Simulation summary

Task: estimate the r²SCAN on HSE06 geometries result for Sb at a substitutional site neighboring the vacancy (Sb<sub>Ge</sub>–Va<sub>Ge</sub>) in diamond-cubic Ge (at the measured lattice, charge 0, spin 1/2, about Cs symmetry, nucleus: Ge with 4 Ge at 2.45 to 2.47 Å, 4.09 Å from the atom with the most spin) (remark: the isotropic part lacks core polarization).
Answer: isotropic hyperfine coupling A<sub>iso</sub> of the ⁷³Ge nucleus -16.1 MHz and anisotropic ⁷³Ge hyperfine coupling constant b (A∥ = a + 2b) -2.15 MHz

Q: What does LAK on r²SCAN geometries give for an O atom (bonded to 1 In and 3 Zn; 3.26 Å from the defect) at an O vacancy (charge +2; the missing O was bonded to 4 In; nearest metals In at 2.2 Å, In at 2.3 Å, In at 2.4 Å, In at 2.8 Å and Zn at 3.2 Å) in a-In-Zn-O (cation ratio In:Zn = 1:1) (remark: such values missed their lab check; a learned potential made the glass; the sign means little, as η is near 1)?
A: The C_Q (e²qQ/h) of ¹⁷O is -2.01 MHz.

Q: What does HSE06 on r²SCAN geometries give for an O atom (bonded to 2 Ga and 1 Zn at 1.84 to 2.10 Å) in amorphous In-Ga-Zn oxide (In:Ga:Zn = 1:3:2) (defect-free, quenched sample 8) (remark: such values missed their lab check; a learned potential made the glass)?
A: The C_Q (e²qQ/h) of ¹⁷O is 3.51 MHz.

Q: What does LAK on r²SCAN geometries give for a Ga atom (bonded to 4 O; 3.96 Å from the defect) at an O vacancy (charge 0; the missing O was bonded to 4 Zn; nearest metals Zn at 1.8 Å, Zn at 1.8 Å, Zn at 1.9 Å, Zn at 3.0 Å and Ga at 3.3 Å) in a-Ga-Zn-O (cation ratio Ga:Zn = 1:1) (remark: such values missed their lab check; a learned potential made the glass; the sign means little, as η is near 1)?
A: The ⁷¹Ga quadrupole coupling constant (C_Q) is -18.3 MHz.

Task: estimate the HSE06 result for a substitutional N impurity at the O site neighboring a substitutional Ta impurity at the Hf site (N<sub>O</sub>–Ta<sub>Hf</sub>) in o-HfO<sub>2</sub> in Pca2<sub>1</sub>, orthorhombic (charge +1, spin 1/2, on the O site with 3 Hf at a mean 2.10 Å, about C1 symmetry, nucleus: O with 3 Hf at 2.03 to 2.15 Å, 2.84 Å from the atom with the most spin) (remark: the electron may be partly the host's own).
Answer: l = 1 component of the spin population in the atom's PAW sphere 0.015 electrons

Task: estimate the RPBE//r²SCAN+rVV10 result for hydroxylated MgO(111) with 1.1 of its 13.1 bridging OH groups per nm² replaced by F (0.92 nm² cell).
Answer: E<sub>vac</sub>(modified) − E<sub>vac</sub>(unmodified), each relative to the potential deep in the slab 0.26 eV

Task: estimate the rev-vdW-DF2 result for SiH<sub>2</sub>I<sub>2</sub> on the Si-terminated IrSi(011) surface (axes b < a < c) with a precoverage of 8.9 Cl per nm² (1.57 nm² cell) (remark: this method missed its lab check on clean surfaces; it may split as it lands).
Answer: adsorption energy (negative values indicate binding) -0.42 eV

Task: estimate the r²SCAN+rVV10 result for a SnS-type SnSiSeTe monolayer in which Si and Se sit on the upper side and Sn and Te on the lower side (in a form with the polar displacement turned along the zigzag axis, on the polar form's lattice) (remark: not checked against measurements; the gap closes away from the polar form, so it's sensitive to the k-mesh).
Answer: relative energy (polar phase set to zero) 710.81 meV per 4-atom cell

Task: estimate the rev-vdW-DF2 result for B adsorbed on Si/Ti-terminated Ti<sub>5</sub>Si<sub>3</sub>(0001) (2.1 B atoms/nm², most stable site).
Answer: height of B relative to the top atomic plane of the clean surface 0.85 angstrom, nearest-neighbor B–Si distance 2.07 angstrom, nearest-neighbor B–Ti distance 2.08 angstrom and Bader charge of the boron atom -1.24 e

Task: estimate the HSE06 result for a substitutional Al impurity at the Hf site neighboring a substitutional Al impurity at the Zr site (Al<sub>Hf</sub>–Al<sub>Zr</sub>) in ordered Hf<sub>0.5</sub>Zr<sub>0.5</sub>O<sub>2</sub> in Pc, monoclinic (polar orthorhombic phase, Hf and Zr in alternate (001) planes, charge -1, spin 1/2, about C1 symmetry, nucleus: O with 2 Hf at 2.00 to 2.19 Å and 1 Zr at 2.14 Å, 2.69 Å from the atom with the most spin) (remark: this charge is never the stable one).
Answer: isotropic hyperfine parameter a for ¹⁷O -9.87 MHz, anisotropic ¹⁷O hyperfine coupling constant b (A∥ = a + 2b) -8.66 MHz, e²qQ/h for ¹⁷O 1.81 MHz, nuclear quadrupole coupling asymmetry η 0.65, Voronoi spin population of the atom 0.048 electrons and net s-electron spin within the atom's projector augmented-wave sphere 0.002 electrons

Task: estimate the HISS result for an O vacancy with added N near the interface of amorphous Al2O3 on β-Ga2O3(-201) (0.7 Å into the amorphous Al2O3 from interface 2) (remark: one site in one model; the same calculation in HSE06 missed its lab check).
Answer: ε(+1/0) above the β-Ga<sub>2</sub>O<sub>3</sub> valence band maximum 2.75 eV and ε(0/-1) above the β-Ga<sub>2</sub>O<sub>3</sub> valence band maximum 2.95 eV

Q: What does r²SCAN-D4/SMD//B3LYP-D4 give for the aqueous cleavage of the Si-Si bond of SiH(OH)-SiH2 in the ring SiH(OH)(SiH2)5 (a cluster model of amorphous silicon) by water (3 further explicit waters, in pure water, direct path with no adduct) (remark: this method missed its lab check)?
A: The overall free-energy barrier ΔG‡ (25 °C, largest climb from the reactants or any earlier minimum) is 87.7 kJ/mol and the log10 of the pseudo-first-order Eyring rate constant per bond in s⁻¹ at 25 °C in pure water is -2.6.

Task: estimate the rev-vdW-DF2 result for an ordered monolayer of the phosphonic acid C6H2F5O3P (R-PO(OH)2 → RPO3H* + ½ H2, R = pentafluorophenyl) on clean iridium (111) surface (2.62 molecules per nm², 1 per cell) (remark: not checked against measurements; a thicker slab probably binds a little more strongly).
Answer: average reaction energy per adsorbate (uncoated surface and gas as reference, negative = favourable) -1.49 eV and reaction energy per unit area relative to the uncoated surface and gas-phase molecules (negative = favorable) -3.9 eV/nm²

Task: estimate the r²SCAN + one-dimensional multiphonon theory with HSE06 coupling result for a substitutional P impurity at the Si site (P<sub>Si</sub>) in zircon-type ZrSiO<sub>4</sub> (net spin 0 μB at charge +1 and 1 μB at charge 0) (remark: one charge is never the lowest (negative U); from an extrapolated curve; near or past the s-wave limit, so it only shows fast capture; such values missed their lab check badly, and real capture can be far faster).
Answer: direct MPE electron capture cross section at room temperature (initial charge +1) 3.7e-14 cm²

Q: What does HSE06 give for Cu_i point defect near the interface of a-Al<sub>2</sub>O<sub>3</sub> on a-InGa<sub>3</sub>Zn<sub>2</sub>O<sub>8</sub> (1.0 Å into the amorphous InGa3Zn2O8 from interface 2, bonded to 4 O at charge +3, bonded to 2 O at charge +1) (remark: one site in one model; the glass itself may hold the carrier; includes a wider rearrangement of the stack; the defect moves or rebonds away from this site; not converged with the cell's size; includes rebonding)?
A: The vertical charge transition level above the VBM of amorphous InGa<sub>3</sub>Zn<sub>2</sub>O<sub>8</sub> (charge +1 → +2) is 0.16 eV, the structural relaxation energy after vertical charging, q = +1 to q = +2 is 2.46 eV and the 1D configuration coordinate offset ΔQ, charge states +2/+1 is 12.7 amu^½ Å.

Q: What does binary-encounter-Bethe (BEB) theory on Hartree-Fock orbitals with an ωB97M-V threshold give for gaseous CoOF2 (name: difluorooxocobalt) (remark: not checked against measurements; its ionization threshold is unsure)?
A: The Maxwellian EII rate coefficient at kT_e = 2 eV is 1e-17 m³/s.

Q: What does rev-vdW-DF2 give for gaseous Ag3(C10H10F7N2)3 (C10H10F7N2 has SMILES CC(C)(C)c1cc(C(F)(F)C(F)(F)C(F)(F)F)n[n-]1) (from the crystal with space group P21/c, 4 formula units per primitive cell, an ordered model of a disordered crystal)?
A: The electric dipole moment is 0.84 D and the mean Ag-N bond length is 2.072 angstrom.

Task: estimate the r²SCAN result for an additional He atom in a-Ru<sub>50</sub>Ta<sub>50</sub> (in one cell, at the most stable site, with nearby atoms Ta 1.98, Ta 2.13, Ta 2.56 Å away) (remark: a learned potential made the glass).
Answer: Bader effective charge of He -0.14 e, approximate volume change per added He atom 5.9 Å3 and maximum host-atom displacement d<sub>max</sub> (found for tantalum) 0.26 angstrom

Task: estimate the RPBE//rev-vdW-DF2 result for the reaction CCF3* → CCF2* + F* on Rh(100).
Answer: forward activation barrier from the adsorbed reactant 1.07 eV

Q: What does LDA on r²SCAN+rVV10 geometries give for a shorted capacitor of polar (Pca21) HfO2 (001) between W(110) electrodes (8 cation planes thick, bcc W strained to fit the film, abrupt single-domain model, polarization counted from cubic fluorite, with 1 O added for each outermost cation at its top interface, polarized toward the top interface) (remark: not checked against measurements; includes any change in the interface's reconstruction)?
A: The uncorrected ΔE<sub>ox</sub> (stoichiometric → oxidised interface, vs. O<sub>2</sub> at 0 K) is -4.36 eV per O added.

Task: estimate the rev-vdW-DF2 result for Mo(PF<sub>3</sub>)<sub>4</sub>(ads) on β-Mo<sub>2</sub>N(001) (Mo/N-term.) (remark: some starts fell apart, so it may be short-lived).
Answer: shortest bond from adsorbate Mo to surface Mo 2.89 angstrom, shortest P–Mo bond length between adsorbate and surface 3.02 angstrom, longest Mo-P bond length in the adsorbate 2.35 angstrom and longest F-P bond length in the adsorbate 1.61 angstrom

Task: estimate the HSE06 on r²SCAN geometries result for interstitial Li at the As core of the 30° Shockley partial in BAs in F-43m (Burgers vector 1/6⟨112⟩, line along ⟨110⟩, glide plane (111), core structure: glide set, with its core atoms paired along the line, one defect per 13.5 Å of line) (remark: not checked against measurements).
Answer: stable q (core site, E<sub>F</sub> − E<sub>V</sub> = E<sub>g</sub>/2) -1 e and most stable charge state in the bulk with the Fermi level at mid-gap 1 e

Q: What does ωB97M-V//ωB97X-D3(BJ) give for the gas-phase protolysis TaI5 + PH3 → Ta(PH2)I4 + HI (remark: this method missed its lab check on activation energies)?
A: The activation enthalpy ΔH‡ at 298 K for the singlet pathway from isolated reactants is 68.6 kJ/mol.

Q: What does PBEsol on HSE06 geometries give for a substitutional Cr impurity at the Zr site (Cr<sub>Zr</sub>) in monoclinic ZrO<sub>2</sub> in P2<sub>1</sub>/c, monoclinic (charge -2, spin 2, about C1 symmetry, nucleus: O with 1 Cr at 2.12 Å and 3 Zr at 2.14 to 2.25 Å, 2.12 Å from the atom with the most spin)?
A: The isotropic hyperfine parameter a for ¹⁷O is 0.91 MHz, the anisotropic ¹⁷O hyperfine coupling constant b (A∥ = a + 2b) is -0.79 MHz, the e²qQ/h for ¹⁷O is -1.14 MHz and the Voronoi spin population of the atom is 0.027 electrons.

Q: What does transition-state theory with Eckart tunneling on ωB97M-V//ωB97X-D3(BJ) give for the gas-phase reaction between Zn(C<sub>2</sub>H<sub>5</sub>)<sub>2</sub> and atomic O yielding Zn(CH<sub>3</sub>CH)(C<sub>2</sub>H<sub>5</sub>) and OH by abstraction (remark: in ωB97M-V at 300 °C it's limited by collisions, so only an upper bound; overstated, as the saddle lies below the reactants; the pair may be trapped as a complex)?
A: The log10 k at 100 °C (high-pressure limit, k in cm³ molecule⁻¹ s⁻¹) is -9.2, the log10 k at 200 °C (high-pressure limit, k in cm³ molecule⁻¹ s⁻¹) is -9.2, the log10 k at 300 °C (high-pressure limit, k in cm³ molecule⁻¹ s⁻¹) is -9.1 and the log10 k at 400 °C (high-pressure limit, k in cm³ molecule⁻¹ s⁻¹) is -9.1.

Q: What does LAK on r²SCAN geometries give for an O atom (neighbours Ga at 1.84 Å (which has 4 O), In at 2.17 Å (5 O), In at 2.45 Å (5 O), In at 2.47 Å (6 O); 2.49 Å from the defect) at an O vacancy holding two H (charge 0; as two H on metals; the missing O was bonded to 1 In and 2 Ga; nearest metals Ga at 1.8 Å, In at 2.2 Å, Ga at 2.4 Å, Ga at 3.4 Å and Ga at 3.8 Å) in amorphous mixed oxide of indium, gallium and zinc in the atomic proportions 2:3:1 (remark: such values missed their lab check; a learned potential made the glass)?
A: The C_Q (e²qQ/h) of ¹⁷O is 2.50 MHz and the asymmetry parameter of the nuclear quadrupole interaction is 0.86.

Q: What does r²SCAN+rVV10 give for Ru-doped 2H-MoSe<sub>2</sub> (P63/mmc) with 4.17% of Mo sites substituted (6.7×10²⁰ cm⁻³) (bulk layered crystal, periodic array of neutral dopants, at the undoped r2SCAN+rVV10 lattice, site symmetry mm2) (remark: not checked against measurements; another form is close in energy, and other methods may prefer it)?
A: The lattice strain parallel to c on releasing the cell constraint is -0.108 %, the linear strain transverse to c on releasing the cell constraint is 0.084 %, the solute lattice expansion coefficient (linear strain per solute number density) is 0.29 Å3 and the computed bandgap variation arising from impurity-induced lattice strain alone is -0.007 eV.

Q: What does r²SCAN ΔSCF on r²SCAN+rVV10 geometries give for an S atom (bonded to 4 Mo of the surface) of adsorbed atomic S on bare Mo(110) surface (coverage 0.89 per nm²) (remark: not checked against measurements)?
A: The shift in S 2p3/2 core ionisation energy (binding energy plus adsorbate-free surface work function) relative to sulfur attached to 2 H in H<sub>2</sub>S gas is -3.96 eV, the S 2p3/2 binding-energy shift excluding final-state relaxation, with the pre-adsorption surface work function added (reference: S bonded to 2 H in gas-phase H<sub>2</sub>S) is 0.50 eV and the final-state (FS) term of the S 2p3/2 CLS (ref. S bound to 2 H in H<sub>2</sub>S gas, adsorbate-free surface WF added) is -4.46 eV.

Task: estimate the RPBE//r²SCAN+rVV10 result for the reaction Sn(CO)* + 4 F* → Sn vacancy + SnF4(CO)(g) at a top Sn atom (originally bonded to 5 O and 1 F) on fluorinated rutile SnO<sub>2</sub>(110) (9.3 F/nm²) (1.29 nm² cell) (remark: not checked against measurements; a state may be metastable; sensitive to the slab's thickness).
Answer: ΔE<sub>des</sub> of the etch product 0.78 eV

Task: estimate the PW6B95-D3(BJ)//ωB97X-D3(BJ) result for gaseous Pt(CH3CH(CH3)O)F5 (remark: the singlet is spin-contaminated, so the true gap may be twice this; a species has a lower, rearranged form; strong spin-orbit coupling is left out).
Answer: singlet–triplet splitting E(S) − E(T) 2.2 kJ/mol

Task: estimate the r²SCAN+rVV10 result for the reaction Se-Se + HBr → Se-Br + H-Se of one molecule with one Se-Se bond in amorphous GeSe2 (at one 2.34 Å bond picked for a low transition state and for a low product, with the attacked Se bonded to 1 Se and 1 Ge, and the leaving Se to 1 Se and 1 Ge at an angle of 101° to the bond, with the molecule beside it, before it reacts) (remark: a learned potential made the glass).
Answer: QTAIM charge of the attacked Se center -0.21 e, q<sub>Bader</sub>(leaving Se) -0.22 e, Bader charge of the bromine from the molecule -0.28 e and Bader charge of the transferred hydrogen 0.18 e

Q: What does optB86b-vdW give for a bilayer of BiTeCl (Te-Bi-Cl from the bottom) in AbC BaC stacking (sites lettered from the bottom, anions in capitals) (remark: not checked against measurements)?
A: The valence-band maximum (VBM) vs. vacuum above the slab is -6.994 eV and the CBM energy referenced to the top-surface vacuum level is -5.985 eV.